{"formula": "ordered Sn0.5Ge0.5As0.75P0.25", "sg": "C2, monoclinic", "xc": "MACE-MPA-0 (machine-learned potential)", "formation enthalpy [eV/atom]": 0.11}
{"formula": "SnPt2S3Se3", "sg": "P3m1", "case": "-1.6% biaxial strain in the (0001) plane", "xc": "rVV10", "volume per atom [Å3/atom]": 21.7}